MACE-MPA-0+D3(BJ) (machine-learned potential) predicts that Pb(Ga) in Zn2GaNO2 (Cmc2_1) (on 1 of 6 sublattice sites) has a substitution energy E_sub of 3.23 eV.